* trigonal gadolinium tin iodide Gd2SnI2 (P-3m1), evaluated at temperature T = 600 K: r2SCAN+rVV10 median heat-carrier speed in the most thermally conductive direction 1.2 km/s, median relaxation time τ of the heat carriers in the direction of maximum thermal conductivity 11 ps
* hexagonal rubidium vanadium chloride RbVCl3 (P63/mmc), evaluated at temperature T = 300 K: r2SCAN+U+rVV10 median heat-carrier speed in the most thermally conductive direction 1.6 km/s, median relaxation time τ of the heat carriers in the direction of maximum thermal conductivity 1.5 ps
* GeSe (R-3m), at 300 K: r2SCAN+rVV10 median heat-carrier speed in the least thermally conductive direction 1.3 km/s, median τ of heat-carrying phonons along the direction of lowest κ 64 ps
* monoclinic calcium tungsten oxide CaWO4 (P2/c), evaluated at temperature T = 300 K: DFT (r2SCAN) median heat-carrier speed in the least thermally conductive direction 1.8 km/s, median τ of heat-carrying phonons along the direction of lowest κ 3.9 ps
* monoclinic K2Co3V2O8(OH)2 (C2/m), evaluated at temperature T = 300 K: r2SCAN+U median heat-carrier speed in the most thermally conductive direction 2.4 km/s, median relaxation time τ of the heat carriers in the direction of maximum thermal conductivity 7.8 ps
* LaBi2O4I (P4/mmm), at 300 K: DFT (r2SCAN) median heat-carrier speed in the least thermally conductive direction 1.7 km/s, median τ of heat-carrying phonons along the direction of lowest κ 32 ps
* BiTeI (P3m1), at 600 K: r2SCAN+rVV10 median heat-carrier speed in the least thermally conductive direction 0.81 km/s, median τ of heat-carrying phonons along the direction of lowest κ 19 ps
* orthorhombic Li2MgGeO4 (Pmn21), evaluated at temperature T = 300 K: DFT (r2SCAN) median heat-carrier speed in the least thermally conductive direction 2.5 km/s, median τ of heat-carrying phonons along the direction of lowest κ 21 ps
* rhombohedral Ag2TiTeO6 (R3), evaluated at temperature T = 300 K: DFT (r2SCAN) median heat-carrier speed in the most thermally conductive direction 1.8 km/s, median relaxation time τ of the heat carriers in the direction of maximum thermal conductivity 2.0 ps
* rhombohedral Te4O9 (R-3), evaluated at temperature T = 300 K: r2SCAN+rVV10 median heat-carrier speed in the most thermally conductive direction 1.7 km/s, median relaxation time τ of the heat carriers in the direction of maximum thermal conductivity 14 ps
* tetragonal cesium protactinium oxide Cs4Pa3O10 (I4/mmm), evaluated at temperature T = 600 K: DFT (r2SCAN) median heat-carrier speed in the least thermally conductive direction 1.2 km/s, median τ of heat-carrying phonons along the direction of lowest κ 15 ps
* orthorhombic PdSeO3 (Pnma), evaluated at temperature T = 300 K: DFT (r2SCAN) median heat-carrier speed in the most thermally conductive direction 2.2 km/s, median relaxation time τ of the heat carriers in the direction of maximum thermal conductivity 13 ps
* orthorhombic indium vanadium oxide InVO4 (Pnc2), evaluated at temperature T = 600 K: DFT (r2SCAN) median heat-carrier speed in the most thermally conductive direction 2.7 km/s, median relaxation time τ of the heat carriers in the direction of maximum thermal conductivity 2.9 ps
* trigonal P (P-3m1), evaluated at temperature T = 300 K: r2SCAN+rVV10 median heat-carrier speed in the most thermally conductive direction 3.5 km/s, median relaxation time τ of the heat carriers in the direction of maximum thermal conductivity 23 ps
* monoclinic sodium palladium oxide Na2PdO3 (C2/m), evaluated at temperature T = 300 K: DFT (r2SCAN) median heat-carrier speed in the most thermally conductive direction 2.7 km/s, median relaxation time τ of the heat carriers in the direction of maximum thermal conductivity 9.1 ps
* orthorhombic SbO(AsO4) (P212121), evaluated at temperature T = 600 K: DFT (r2SCAN) median heat-carrier speed in the least thermally conductive direction 2.2 km/s, median τ of heat-carrying phonons along the direction of lowest κ 6.4 ps
* orthorhombic hafnium telluride HfTe5 (Cmcm), evaluated at temperature T = 600 K: r2SCAN+rVV10 median heat-carrier speed in the most thermally conductive direction 1.3 km/s, median relaxation time τ of the heat carriers in the direction of maximum thermal conductivity 4.6 ps
* rhombohedral Mn3PS8 (R-3m), evaluated at temperature T = 600 K: r2SCAN+rVV10 median heat-carrier speed in the least thermally conductive direction 1.7 km/s, median τ of heat-carrying phonons along the direction of lowest κ 24 ps
* orthorhombic potassium iron sulfide KFe2S3 (Cmcm), evaluated at temperature T = 300 K: DFT (r2SCAN) median heat-carrier speed in the least thermally conductive direction 1.3 km/s, median τ of heat-carrying phonons along the direction of lowest κ 6.8 ps
* monoclinic barium copper zirconium selenide Ba2Cu2ZrSe5 (C2/m), evaluated at temperature T = 300 K: r2SCAN+rVV10 median heat-carrier speed in the least thermally conductive direction 1.4 km/s, median τ of heat-carrying phonons along the direction of lowest κ 15 ps
* goethite (FeO(OH)), evaluated at temperature T = 300 K: r2SCAN+U median heat-carrier speed in the most thermally conductive direction 3.1 km/s, median relaxation time τ of the heat carriers in the direction of maximum thermal conductivity 5.9 ps
* triclinic ScPSe2S2 (P-1), evaluated at temperature T = 300 K: r2SCAN+rVV10 median heat-carrier speed in the most thermally conductive direction 1.8 km/s, median relaxation time τ of the heat carriers in the direction of maximum thermal conductivity 13 ps
* monoclinic NaBS2O8 (P2/c), evaluated at temperature T = 300 K: DFT (r2SCAN) median heat-carrier speed in the least thermally conductive direction 1.8 km/s, median τ of heat-carrying phonons along the direction of lowest κ 3.4 ps
* monoclinic Pa2N3Cl (C2/m), evaluated at temperature T = 300 K: r2SCAN+rVV10 median heat-carrier speed in the most thermally conductive direction 2.1 km/s, median relaxation time τ of the heat carriers in the direction of maximum thermal conductivity 8.9 ps
* rhombohedral magnesium gallium telluride MgGa2Te4 (R-3m), evaluated at temperature T = 300 K: r2SCAN+rVV10 median heat-carrier speed in the most thermally conductive direction 1.4 km/s, median relaxation time τ of the heat carriers in the direction of maximum thermal conductivity 17 ps
* monoclinic tin iridium sulfide Sn3IrS8 (C2/m), evaluated at temperature T = 300 K: r2SCAN+rVV10 median heat-carrier speed in the most thermally conductive direction 2.3 km/s, median relaxation time τ of the heat carriers in the direction of maximum thermal conductivity 19 ps
* tetragonal LaFeAsO, evaluated at temperature T = 300 K: DFT (r2SCAN) median heat-carrier speed in the least thermally conductive direction 1.9 km/s, median τ of heat-carrying phonons along the direction of lowest κ 41 ps
* Rb2PtC2 (P-3m1), at 300 K: DFT (r2SCAN) median heat-carrier speed in the least thermally conductive direction 1.0 km/s, median τ of heat-carrying phonons along the direction of lowest κ 10 ps
* orthorhombic cesium bismuth niobium oxide CsBiNb2O7 (Pmc21), evaluated at temperature T = 300 K: DFT (r2SCAN) median heat-carrier speed in the most thermally conductive direction 1.8 km/s, median relaxation time τ of the heat carriers in the direction of maximum thermal conductivity 7.4 ps
* hexagonal ordered GaTe0.25Se0.75 (P63mc), evaluated at temperature T = 600 K: r2SCAN+rVV10 median heat-carrier speed in the most thermally conductive direction 1.6 km/s, median relaxation time τ of the heat carriers in the direction of maximum thermal conductivity 19 ps
* trigonal ordered MoTe1.5Se0.5 (P3m1), evaluated at temperature T = 600 K: r2SCAN+rVV10 median heat-carrier speed in the most thermally conductive direction 2.0 km/s, median relaxation time τ of the heat carriers in the direction of maximum thermal conductivity 15 ps
* CaCoN (P42/mmc), at 600 K: DFT (r2SCAN) median heat-carrier speed in the most thermally conductive direction 3.4 km/s, median relaxation time τ of the heat carriers in the direction of maximum thermal conductivity 2.9 ps